Calculated properties

Q: What does DD-PBE0 give for two H atoms trapped in an O vacancy in low-density amorphous InGaZnO4 (ρ = 4.75 g/cm³) (remark: a learned potential made the glass; not checked against measurements)?
A: The site-to-site standard deviation of the lowest H hopping barrier, metal-to-metal hops, q = 0 is 0.34 eV.

Q: What does r2SCAN with half a core hole give for the mean spectrum of 32 random O atoms in amorphous Ga2O3 (undefected, smeared by 1 eV, with the energy correction that puts the ZnO peak at its measured position) (remark: not checked against measurements; a learned potential made the glass)?
A: The O K-edge σ_abs at peak 1 of 2 is 1.00 Mb and the O K-edge XAS peak cross-section (peak 2 of 2) is 0.98 Mb.

Task: estimate the r2SCAN-D4//ωB97X-D3(BJ) result for NH2⁻ formation from GeF2(NH2) by gas-phase DEA with loss of neutral GeF2 (remark: not checked against measurements).
Answer: thermodynamic threshold energy at 0 K 0.91 eV

Task: estimate the ωB97M-V//ωB97X-D3(BJ) result for F⁻ production by DEA to gas-phase CH3CF2 with CH3CF as the neutral fragment (parent molecule: 1,1-difluoroethyl radical) (remark: not checked against measurements).
Answer: thermodynamic threshold energy at 0 K 1.24 eV

Task: estimate the scalar-relativistic MP2 result for an isolated neutral F–Cd atom pair (spin treatment: unrestricted, state: lowest found) (remark: unlike r2SCAN's).
Answer: 2M_S at R = 0.25 Å 1 and 2M_S at R = 0.3 Å 1

Task: estimate the TASK result for the oxygen vacancy near the interface between nitrided SiO2 and the polar faces of 4H-SiC (5.4 Å into the amorphous SiO2 film, measured from interface 2 (C-polar (000-1) surface of 4H-SiC in contact with nitrided SiO2), site with 2-fold coordination to Si) (remark: one site in one model; a lower state of another sort isn't counted; not converged with the cell's size; the same calculation in HSE06 missed its lab check).
Answer: effective electron correlation energy, U_eff, of the defect in charge state +1 -0.67 eV

Task: estimate the scalar-relativistic r2SCAN result for an isolated neutral Fe–Cd atom pair (lowest electronic state obtained, classical binary collision, repulsive part of the potential only, cadmium on iron at rest, incident energy in the lab frame) (remark: not checked against measurements).
Answer: cross-section for nuclear stopping at an energy of 301 eV 575 eV Å², cross-section for nuclear stopping at an energy of 904 eV 1050 eV Å², cross-section for nuclear stopping at an energy of 3013 eV 1890 eV Å² and cross-section for nuclear stopping at an energy of 9039 eV 3060 eV Å²

Q: What does r²SCAN give for an O atom (bonded to 3 In and 1 Zn; 3.35 Å from the defect) at an O vacancy holding one H (charge +1; as H on metal; the missing O was bonded to 1 In, 1 Ga and 2 Zn; nearest metals Zn at 1.8 Å, Zn at 2.1 Å, In at 2.5 Å, Ga at 2.9 Å and Zn at 3.4 Å) in amorphous In-Ga-Zn oxide (In:Ga:Zn = 4:2:3) (remark: not checked against measurements; a learned potential made the glass; without the cell's charged background, about 0.2 eV higher per unit of positive charge; with the core hole its sign may differ)?
A: The initial-state oxygen 1s core-electron binding energy minus its mean value in the film without defects is -0.13 eV and the initial-state oxygen 1s core-electron binding energy minus that of the same atom without the defect is 0.02 eV.

Q: What does ωB97M-V with measured sublimation enthalpies and rev-vdW-DF2's formation energy of the solid give for the reaction 4 Al(C2H5)3(g) + 2 Ti(CH3)Cl3(g) → TiAl2(s) + 2 Al(C2H5)2Cl(g) + TiCl4(g) + 9 C2H2(g) + 14 H2(g) (remark: this method missed its lab check)?
A: The ΔH_rxn(298 K) is 23.04 eV.

Task: estimate the one-shot HSE06 on r2SCAN+rVV10 orbitals and geometries result for a slab model of the tetragonal ZrO2 (100) surface (P42/nmc, free-standing, 8 cation layers) (Miller indices referred to a 3.6 × 3.6 × 5.2 Å cell, 3 HF adsorbed per 37 Å² surface cell on each side) (remark: not checked against measurements).
Answer: E(parent bulk) − E(monoclinic P21/c bulk) 96.6 meV per cation

Task: estimate the ωB97M-V/SMD//B3LYP-D4 result for the second transition state in the aqueous oxidation of the Si-Si bond of Si(OH)-Si under the dimer of a nine-atom cage cut from Si(100) and capped with H (a cluster model of silicon) by H2O2 (3 further explicit waters, etchant at 1 mol/L, multistep oxidation; at this point: Si-O forms, Si-Si breaks, O-O breaks and 3 H transfers).
Answer: Si-Si WBO (bond to leaving group) 0.71, q_IAO(central Si) 0.78 e and IAO charge on the leaving Si 0.12 e

Q: What does HSE give for Pca2₁ ZrO2 with 6.25% Sm on cation sites, compensated by vacancies on 1.56% of O sites (relaxed lattice parameters and positions (zero stress), one Zr30Sm2O63 SQS, no configurational averaging) (remark: not checked against measurements)?
A: The polycrystalline bulk modulus in the Hill approximation is 198 GPa and the isotropic aggregate shear modulus, (G_V + G_R)/2 is 97 GPa.